{"compound": "cubic spinel cupric chromite", "system": "Va_Cu (q = 0) defect, 28-atom cell", "method": "PBEsol", "N(E) within ~0.4 eV of EF [states/eV per atom]": 0.581, "spin polarization ratio near the Fermi energy [%]": 98.63, "total magnetic moment per cell [μB]": 19, "largest local spin magnetic moment μ_spin [μB]": 2.181}
{"compound": "Pd5ScAs", "space_group": "P4/mmm, no. 123", "system": "Si_As defect, 1 in 4", "method": "optB88-vdW", "N(E) within ~0.4 eV of EF [states/eV per atom]": 0.238}
{"compound": "Al3CuLa2", "space_group": "P63/mmc, no. 194", "system": "Va_Al (q = 0) defect, 36-atom cell", "method": "r2SCAN", "N(E) within ~0.4 eV of EF [states/eV per atom]": 0.557}
{"compound": "ZnMgCu4Au2", "space_group": "C222, no. 21", "method": "LDA", "N(E) within ~0.4 eV of EF [states/eV per atom]": 0.292}
{"compound": "FeCaSrBaO6", "space_group": "F-43m, no. 216", "system": "Sc_Ca defect, 1 in 4", "method": "r2SCAN", "N(E) within ~0.4 eV of EF [states/eV per atom]": 0.322, "spin polarization ratio near the Fermi energy [%]": -76.17, "total magnetic moment per cell [μB]": 15, "largest local spin magnetic moment μ_spin [μB]": 2.389}
{"compound": "BiSc2Te", "space_group": "R3m, no. 160", "system": "Va_Te (q = 0) defect, 28-atom cell", "method": "PBEsol", "N(E) within ~0.4 eV of EF [states/eV per atom]": 0.691}
{"compound": "PdAgF4", "space_group": "C2/c", "method": "LDA", "N(E) within ~0.4 eV of EF [states/eV per atom]": 0.540}
{"compound": "La3Co2Ge4", "space_group": "C2/m", "system": "Bi substituting for Ge (3-fold site), 1 in 12", "method": "r2SCAN+SOC", "N(E) within ~0.4 eV of EF [states/eV per atom]": 0.650}
{"compound": "PtCo5TaTi", "space_group": "Pmm2, no. 25", "system": "Nb_Ta defect, 1 in 4", "method": "r2SCAN-L", "N(E) within ~0.4 eV of EF [states/eV per atom]": 0.949}
{"compound": "AgCsCl3", "space_group": "I4/mmm, no. 139", "system": "C_i (q = 0) defect, 40-atom cell", "method": "r2SCAN+SOC", "N(E) within ~0.4 eV of EF [states/eV per atom]": 0.247}
{"compound": "PdCu15Sr16", "space_group": "P-6m2, no. 187", "method": "BEEF-vdW", "N(E) within ~0.4 eV of EF [states/eV per atom]": 0.584}
{"compound": "Al4RuNbTi2", "space_group": "Pmmm, no. 47", "system": "W_Nb defect, 1 in 4", "method": "HSEsol", "N(E) within ~0.4 eV of EF [states/eV per atom]": 0.484}
{"compound": "Sr3Si5", "space_group": "P31m, no. 157", "system": "H_i (q = 0) defect, 24-atom cell", "method": "r2SCAN", "N(E) within ~0.4 eV of EF [states/eV per atom]": 0.284}
{"compound": "Ga8PdMg2", "space_group": "P4/mmm, no. 123", "system": "Pd_Mg (q = 0) defect, 33-atom cell", "method": "PBEsol", "N(E) within ~0.4 eV of EF [states/eV per atom]": 0.360}
{"compound": "FeNi", "space_group": "R3m, no. 160", "method": "r2SCAN+rVV10", "N(E) within ~0.4 eV of EF [states/eV per atom]": 0.849, "spin polarization ratio near the Fermi energy [%]": -67.96, "largest local spin magnetic moment μ_spin [μB]": 2.910, "observed": "Fe0.5Ni0.5 (alloy, Fm-3m): ordered moment = 2.54 μB (single crystal, for Fe, 300 K, disordered, neutron scattering)"}
{"compound": "Al6Ga2N7P", "space_group": "P3m1, no. 156", "system": "Va_N (q = 0) defect (site 6 of 7), 48-atom cell", "method": "r2SCAN+SOC", "N(E) within ~0.4 eV of EF [states/eV per atom]": 0.102}